* Co6SiGe2 (P-62m): LDA (VWN) net spin moment 0.46 μB/atom
* In2Ga2TiN5 (R3m): DFT-HSE06 net spin moment 0.09 μB/atom